Computed values

Compound	System	Theory	Remark	Quadrupole coupling C_Q of ¹⁷O [MHz]	Field-gradient asymmetry η
a-InGaZnO4 cooled at a rate of 3 × 10¹² K/s	O atom (bonded to 1 In and 3 Zn; 3.76 Å from the defect) at interstitial H (charge -1; as a hydroxyl; nearest metals Ga at 2.4 Å, Ga at 2.5 Å, Zn at 2.5 Å, Ga at 2.8 Å and In at 2.8 Å)	r2SCAN	such values missed their lab check; a learned potential made the glass; the structure isn't a minimum in HSE06; metals trap two of the electrons, and in HSE06 such forms are almost never as stable as charge +1; includes a lasting rearrangement of the glass	-2.52	0.18